Computed values

crystal, space group, system, method, remark, result
C6BrI2N3O6, C2, -, DFT (LDA), doubtful: it includes the strain energy of another functional's geometry, ΔHf -0.16 eV per atom
InGa6As4Sb3, Cm, -, PET-OMat-S (machine-learned potential), -, ΔHf -0.21 eV per atom
Np2Pd2In, P4/mbm, -, DFT-PBEsol, not the ground state, cell parameter a 7.502 Å; unit-cell edge length c 3.776 Å; density ρ 12.53 g/cc; average nearest-neighbor distance 2.835 Å
Ag2HgSiSe2Te2, Pm, -, PET-MAD-S 1.6 (machine-learned potential), -, mean atomic volume 28.6 Å³ per atom
GaBr2I, C2/m, -, PET-OMat-S+D3(BJ) (machine-learned potential), -, min. optical phonon freq. at Γ (imag. as negative) 21.72 cm^-1
RbLiPtF6, P-31m, -, DFT-PBEsol, -, mean atomic volume 15.5 Å³ per atom
RhAgNiAl5, P3m1, at 2 GPa, DFT-HSE06, -, DOS within ~0.2 eV of EF 0.174 states/eV per atom
Pt2S2SeTe, P1, P1 order with 50% unlike pairs, PET-OMAD-S (machine-learned potential), doubtful: it includes the strain energy of another functional's geometry, ΔHf -0.37 eV per atom
PbZnOTe, P63mc, -, DFT-PBEsol, -, stiffness matrix element C13 42.48 GPa; stiffness matrix element C33 75.02 GPa; stiffness matrix element C44 22.61 GPa; polycrystalline Poisson's ratio ν (Hill average) 0.332; polycrystalline P-wave velocity 3.386 km s⁻¹; S-wave velocity of the polycrystalline material 1.697 km s⁻¹
A15 Nb3Ge, Pm-3n, -, PBEsol+DMFT, -, largest lasting magnetic moment of any d shell in the paramagnetic regime 0.150 μB; largest instantaneous d-shell magnetic moment 1.729 μB; m*/m_band 1.117
C10H12O8, P-1, at a pressure of 3 GPa, MGGAC, doubtful, me* 4.07 m_0
p-chloranil (C6Cl4O2), -, at a pressure of 1.5 GPa, r²SCAN+D3(BJ), -, min. optical phonon freq. at Γ (imag. as negative) 21.95 cm^-1
Au2Pb5, R-3m, at a pressure of 0.5 GPa, r²SCAN+SOC, -, DOS within ~0.2 eV of EF 0.485 states/eV per atom
LaPt3Ge, P4mm, -, DFT-PBEsol, without LO-TO splitting, highest-frequency Γ mode without LO–TO splitting 286 cm^-1
MnFe2PdNi2, P4mm, -, r²SCAN-L, -, calculated bandgap 0.00 eV
Ca2HfO4, I4/mmm, -, DFT-PBEsol, -, mean atomic volume 13.9 Å³ per atom